Calculated properties

1. amorphous SiO<sub>2</sub> with a surface F coverage of 4.1 nm⁻², etch step (*O)3SiF + FNO(g) → (*O)2SiF2 + *ONO (FNO breaking the Si-O back bond), cleavage of the 1.64 Å bond of the Si initially coordinated by F at 1.56 Å and O at 1.61, 1.62 and 1.64 Å, cell area 1.45 nm²: HSE06-D3(BJ)//r2SCAN+rVV10 with a ωB97M-V cluster correction (remark: r2SCAN+rVV10 missed its lab check on barriers; a lower path may exist; one patch of a glass that a learned potential made; one site of one small amorphous model; the surface is metastable, as it has a lower form) reaction barrier measured from the adsorbed initial state 0.74 eV, energy of the transition state with respect to the infinitely separated reactants 0.48 eV, energy barrier for the reverse reaction 1.72 eV, overall activation energy (maximum energy increase from any state to any subsequent state) 0.74 eV
2. bare Pd(111), ordered monolayer of the carboxylic acid C11H5F17O2 (R-COOH → RCOO* + ½ H2, R = 1H,1H,2H,2H-perfluorodecyl), 3.05 molecules per nm², 1 per cell: rev-vdW-DF2 (remark: this kind of calculation missed its lab check; r2SCAN+rVV10's magnetism here may be an artefact; such tilts were far too large) chain tilt angle from the surface normal 46 °
3. cubic Y2O3 in Ia-3, Si on Y's site next to a vacancy of O, charge 0, spin 1/2, on the Y site with 6 O at a mean 2.28 Å, about C1 symmetry, nucleus: O with 1 Si at 1.68 Å and 3 Y at 2.41 to 2.48 Å, 1.68 Å from the atom with the most spin: HSE06 (remark: this charge is never the stable one) ¹⁷O hyperfine coupling (A<sub>xx</sub> + A<sub>yy</sub> + A<sub>zz</sub>)/3 -6.41 MHz, ¹⁷O dipolar hyperfine coupling T (A∥ = a<sub>iso</sub> + 2T) -7.34 MHz, nuclear quadrupole coupling constant of ¹⁷O -2.51 MHz, quadrupolar asymmetry parameter η<sub>Q</sub> 0.40, net spin within the atom's Voronoi cell 0.045 electrons, site-projected net spin of s character (PAW sphere) 0.001 electrons
4. Ti2CN in I41/amd, Mg on Ti's site, an ordered alloy: r2SCAN (remark: not checked against measurements) defect formation energy of dissolved Mg, chemical potentials fixed by bulk Mg and bulk Ti 2.54 eV
5. B1 magnesium oxide, rhodium substituting for magnesium, charge 0, spin 1/2, about D4h symmetry, nucleus: O with 5 Mg at 1.98 to 2.09 Å and 1 Rh at 2.28 Å, 2.28 Å from the atom with the most spin, mean of 2 alike: HSE06 integrated p spin density inside the atomic PAW sphere 0.073 electrons
6. ferroelectric orthorhombic hafnium oxide, strontium substituting for hafnium adjacent to tantalum substituting for hafnium, charge -2, spin 1/2, about C1 symmetry, nucleus: Hf with 7 O at 2.04 to 2.24 Å, 3.44 Å from the atom with the most spin: HSE06 (remark: the electron may be partly the host's own) net spin within the atom's Voronoi cell 0.006 electrons, d contribution to the site's PAW-sphere spin magnetisation 0.005 electrons
7. amorphous ternary oxide containing indium and zinc in a mole ratio of 2 to 1, O atom (bonded to 2 In and 1 Zn; 2.90 Å from the defect) at interstitial H (charge -1; as H on metal; nearest metals In at 1.7 Å, Zn at 1.8 Å, In at 2.1 Å, In at 3.3 Å and In at 3.4 Å): HSE06 on r2SCAN geometries (remark: such values missed their lab check; a learned potential made the glass; usually not the lowest form at this charge) ¹⁷O NMR quadrupolar coupling parameter C_Q 5.12 MHz
8. amorphous In-Ga-Zn oxide (In:Ga:Zn = 4:1:1), O atom (bonded to 3 In and 1 Zn; to 3 In without the defect; 2.84 Å from the defect) at an O vacancy with one H 4.1 Å away (charge -1; as H on metal; the missing O was bonded to 3 In and 1 Ga; the metals nearest to the vacant site are In at 1.6 Å, In at 1.7 Å, In at 2.5 Å, In at 3.3 Å and In at 3.4 Å): LAK on r2SCAN geometries (remark: such values missed their lab check; a learned potential made the glass; it may ionize in a larger cell; metals trap two of the electrons, and in HSE06 such forms are almost never as stable as charge +1) ¹⁷O NMR quadrupolar coupling parameter C_Q -1.78 MHz
9. the transition state of the gas-phase ligand exchange WO2Cl2 + In(CH3)3 → WO2(CH3)Cl + In(CH3)2Cl, singlet path: ωB97X-D3(BJ) d(W–Cl) of the breaking bond 2.26 angstrom, W-Cl Mayer bond order (breaking bond) 1.13, d(In–C) of the breaking bond 2.20 angstrom, In-C Mayer bond order (breaking bond) 0.87, W-C distance (forming bond) 3.12 angstrom, Mayer bond order of the incipient W···C bond 0.19
10. c-indium oxide, sulfur substituting for oxygen, charge +2, C1 symmetry, local vibrational mode: the only one, mainly a stretch of O-S: r2SCAN modal KE fraction (O neighbour, 1.68 Å from defect S) 0.67, fractional contribution of the defect's sulfur atom to the kinetic energy of the mode 0.29, angle of the mode eigenvector to a ⟨110⟩ axis at the defect's sulfur atom 2 °
11. copper in Fm-3m, No. 225, ordered alloy with Zn substituting for 1 of 16 Cu atoms, neutral Cu<sub>15</sub>Zn cell with Im-3m symmetry, [110] tension, lateral contraction and shears free to relax: r2SCAN transverse strain along [001] at 1% tensile strain -0.8 %, transverse strain along [001] at 2.5% tensile strain -2.1 %, transverse strain along [001] at 5% tensile strain -4.5 %, transverse strain along [001] at 6.2% tensile strain -5.7 %, transverse strain along [001] at 7.5% tensile strain -7.1 %, transverse strain along [001] at 8.1% tensile strain -7.8 %
12. Ag at the coincidence interface of Ir(111) with β-Si3N4(0001), substituting for Ir 0.9 Å from the interface plane, one solute atom per 1.60 nm², matched at 25:3 surface cells, rotated by 30°, Si3N4 strained by 3.2% and 3.2%: r2SCAN (remark: not checked against measurements; an idealized interface, with no sites tried inside the Si3N4) E<sub>seg</sub> relative to a substitutional site in bulk Ir (negative if bound) -1.21 eV
13. indium arsenide in F-43m, No. 216, stretched equally in all directions within (111), thickness unconstrained: r2SCAN average biaxial true stress at 12% equibiaxial strain 8.87 GPa, average biaxial true stress at 14% equibiaxial strain 9.42 GPa, average biaxial true stress at 16% equibiaxial strain 9.78 GPa, average biaxial true stress at 18% equibiaxial strain 10.0 GPa, average biaxial true stress at 20% equibiaxial strain 10.1 GPa, average biaxial true stress at 22% equibiaxial strain 10.0 GPa
14. amorphous indium gallium zinc oxide with an atomic ratio of In:Ga:Zn = 1:4:1, random atom, without defects: HSE06 ΔSCF on r2SCAN geometries (remark: not checked against measurements; a learned potential made the glass) mean Zn 2p core-level binding-energy shift over the 9 sites bonded to 4 O (relative to the Zn mean in the defect-free film) 0.02 eV, mean Zn 2p core-level binding-energy shift over the 7 sites bonded to 5 O (relative to the Zn mean in the defect-free film) -0.11 eV
15. near-surface S out-diffusion in Ru(10-11), sulfur at 1.5 atoms/nm², subsurface-to-surface, from the lowest-energy site 2.15–4.3 Å deep to the lowest-energy surface site: r2SCAN+rVV10 + harmonic transition-state theory on rescaled rev-vdW-DF2 geometries and vibrations (remark: not checked against measurements; a host atom moved far off its site; the saddle leads to a state with a displaced host atom) log₁₀[k(200 °C)/s⁻¹] 8.2, log₁₀[k(300 °C)/s⁻¹] 9.1, log₁₀[k(400 °C)/s⁻¹] 9.7
16. amorphous ternary oxide containing indium and zinc in a mole ratio of 5 to 1, O atom (neighbours Zn at 1.88 Å (which has 4 O), In at 2.03 Å (5 O), In at 2.08 Å (5 O); 2.62 Å from the defect) at an O vacancy holding one H (charge +1; as H on metal; the missing O was bonded to 3 In; nearest metals In at 2.0 Å, In at 2.3 Å, In at 2.3 Å, Zn at 3.0 Å and In at 3.4 Å): LAK on r2SCAN geometries (remark: such values missed their lab check; a learned potential made the glass) ¹⁷O NMR quadrupolar coupling parameter C_Q 3.71 MHz, η<sub>Q</sub> 0.60
17. Cl diffusion along the coincidence interface of Mo(001) with TiN(001), near-coincidence 8:9 cell, rotated through 45°, TiN layer under -0.7% and -0.7% in-plane strain: RPBE (remark: the same calculation in r2SCAN missed its lab check; an idealized interface) E<sub>m</sub> of the Cl–vacancy complex on Mo sites, ∥ [010] 1.99 eV, E<sub>m</sub> of the Cl–vacancy complex on Mo sites, ∥ [-100] 1.99 eV, barrier to chlorine migration by an interstitial or interstitialcy mechanism along [010] 1.86 eV, barrier to chlorine migration by an interstitial or interstitialcy mechanism along [-100] 1.86 eV
18. SiHCl<sub>3</sub>* dissociation into SiHCl<sub>2</sub>* and Cl* on Si-terminated NbSi<sub>2</sub>(10-12) with 11.7 preadsorbed F atoms per nm², cell cross-section 1.53 nm^2: rev-vdW-DF2 (remark: this method missed its lab check on clean surfaces' barriers; the surface itself rearranges; the layer rearranges into a lower form than its reference; the layer has a lower arrangement that the search missed; the barrier may be too high, as the path starts above the reactants' lowest state; counts from the reactant's rearranged layer; the top may be too high, as its layer is in a higher form than the reactant's; may include a further rebuilding of the surface) activation energy from the adsorbed reactant 1.56 eV
19. interstitial O near the interface of amorphous HfO2 on amorphous In3GaZn2O8, 5.4 Å into the amorphous In3GaZn2O8 from interface 2, bonded to 2 O at charge +2, bonded to 2 In + 1 Zn at charge -2: HISS (remark: one site in one model; a metastable level in HSE06; includes a wider rearrangement of the stack; the defect moves or rebonds away from this site; not converged with the cell's size; its depth differs with its charge; the same calculation in HSE06 missed its lab check) (0/-1) charge transition level above the a-In<sub>3</sub>GaZn<sub>2</sub>O<sub>8</sub> VBM 2.18 eV, (-1/-2) charge transition level above the a-In<sub>3</sub>GaZn<sub>2</sub>O<sub>8</sub> VBM 1.28 eV
20. c-boron nitride, magnesium substituting for boron adjacent to a hydrogen interstitial defect, charge -2, atom: B with 1 H at 1.16 Å and 3 N at 1.52 to 1.58 Å, 1.2 Å from the defect: r2SCAN ground-state Bader charge of B 2.12 e, defect-induced change in the Bader charge on boron -0.07 e
21. ordered In<sub>0.25</sub>Al<sub>0.75</sub>P in P-43m, No. 215, lithium substituting for indium, ordered phase of the alloy: DD-RSH-CAM acceptor ionization energy (0/-1) 0.56 eV, (0/-1) defect level below the bottom of the conduction band 1.99 eV, (-1/-2) defect level above the top of the valence band 0.98 eV, (-1/-2) defect level below the bottom of the conduction band 1.56 eV
22. ordered Mg<sub>0.75</sub>Cd<sub>0.25</sub>Te in P-43m, No. 215, zirconium substituting for cadmium, ordered phase of the alloy: DD-RSH-CAM (remark: a further charge may be stable) q<sub>max</sub> (stable charge states) 2 e, lowest value of q among the stable charge states 0.00 e
23. Pmc2₁ MgZnO<sub>2</sub> with an Sb-for-Mg substitution level of 3.12% (6.6×10²⁰ cm⁻³), ordered-alloy model without spin-orbit coupling, periodic arrangement of neutral dopant atoms, undoped bulk r2SCAN cell dimensions: r2SCAN (remark: not checked against measurements) electron–dopant scattering potential (rms matrix element × cell volume) for states 0.56 Å⁻¹ apart and 0.78 eV from the band edge 230 eV Å³
24. β-silicon nitride, osmium substituting for silicon, charge +2, spin 1, about Cs symmetry, nucleus: Si with 4 N at 1.70 to 1.79 Å, 3.17 Å from the atom with the most spin: HSE06 (remark: the ground state is unsure; the isotropic part lacks core polarization) ²⁹Si A-tensor principal component of least magnitude -1.05 MHz, intermediate-magnitude principal value of the ²⁹Si hyperfine tensor -1.30 MHz, ²⁹Si HF tensor principal value A<sub>ii</sub> (largest in magnitude) -3.79 MHz
25. parallel bilayer of GaSe in AbbA AbbA stacking, with +4% biaxial strain applied, stacking notation starts at the bottom, capitals mark anions: rev-vdW-DF2 (remark: not checked against measurements; sensitive to the choice of valence shells) total energy minus that of the AbbA BccB stacking sequence 82.82 meV per unit cell, d<sub>int</sub> (distance between the layers' facing atomic planes) 3.874 angstrom
26. Si dangling bond back-bonded to one Ge, one O and one Si near the interface of HfO<sub>2</sub>/SiO<sub>2</sub> on Si<sub>0.75</sub>Ge<sub>0.25</sub>(001) pseudomorphically strained to Si, 0.6 Å into the Si0.75Ge0.25 from interface 1, the upper (001) face of Si0.75Ge0.25 against SiO2, total charge 0, reaction: Si-H + H2S → Si-SH + H2: RPBE (remark: one path at one site in one model; an end point may not be fully relaxed; the reactants have a lower arrangement; not checked against measurements) E(initial) w.r.t. isolated passivated site (q = 0) + gas-phase H<sub>2</sub>S -0.22 eV
27. rock salt ZnS with Mg on 50% of the cation sites, stress-free, one quasi-random Zn24Mg24S48 cell: r2SCAN (remark: not checked against measurements) a-axis lattice parameter 5.136 angstrom
28. alpha-Al2O3 in R-3c, vanadium (V, which isn't a vacancy) on Al's site, charge -1, spin 3/2, about C3 symmetry, nucleus: Al with 6 O at 1.88 to 1.96 Å, 2.63 Å from the atom with the most spin: DD-PBE0 on HSE06 geometries (remark: the isotropic part lacks core polarization) ²⁷Al Fermi contact coupling A<sub>iso</sub> -2.02 MHz, ²⁷Al anisotropic hyperfine constant b (A∥ = a + 2b) 0.98 MHz
29. wurtzite ZnO with Co on 8.33% of the cation sites, stress-free, one quasi-random Zn44Co4O48 cell: r2SCAN+rVV10 V/N<sub>cation</sub> 23.41 Å^3, c/a 1.611, ū (cell-averaged internal parameter) 0.3797, net spin magnetization per simulation cell (FM initial moments) 12 Bohr magnetons
30. gaseous PdMe2(PMe3), name: dimethyl(trimethylphosphine)palladium: binary-encounter-Bethe (BEB) theory on Hartree-Fock orbitals with an ωB97M-V threshold (remark: not checked against measurements) k<sub>ion</sub> (Maxwellian electrons, k<sub>BT</sub> = 2 eV) 9.7e-16 m³/s, k<sub>ion</sub> (Maxwellian electrons, k<sub>BT</sub> = 3 eV) 6.2e-15 m³/s, k<sub>ion</sub> (Maxwellian electrons, k<sub>BT</sub> = 5 eV) 3.5e-14 m³/s, k<sub>ion</sub> (Maxwellian electrons, k<sub>BT</sub> = 10 eV) 1.7e-13 m³/s
31. isolated slab of 5 cation layers cleaved from bulk Fm-3m fluorite CeO<sub>2</sub> parallel to (111), both surfaces substituted, each with 1 × (3 O → 2 N) per 51 Å²: one-shot HSE06 on r2SCAN+rVV10 orbitals and geometries (remark: this method missed its lab check; the k-mesh can miss a band edge) ionisation energy I from bulk E<sub>v</sub> (mean of top and bottom faces) 6.25 eV
32. baddeleyite (zirconia), gallium substituting for zirconium, charge 0, spin 1/2, about C1 symmetry, nucleus: Ga with 6 O at 1.91 to 2.16 Å, part of the defect, 2.16 Å from the atom with the most spin: DD-PBE0 on HSE06 geometries (remark: a lower, rearranged state exists; the isotropic part lacks core polarization) ⁶⁹Ga isotropic hyperfine coupling -40.7 MHz, b(⁶⁹Ga) (axial hf term, A∥ = a + 2b) -0.70 MHz